DFT results

At the WC level, GaW2C (P6_3/mmc) shows a DOS within ~0.2 eV of EF of 0.540 states/eV per atom.
According to DFT-PBEsol, Ag3AuSn2 (P-3m1) has a DOS within ~0.2 eV of EF of 0.337 states/eV per atom, a ħω_p (directional average) of 6.770 eV, an ωp (basal plane) of 6.624 eV, an intraband plasma frequency ωp (E ∥ c) of 7.053 eV, a ρ × λ (directional average) of 11.40 10⁻¹⁶ Ω m² and a basal-plane ρλ of 11.78 10⁻¹⁶ Ω m².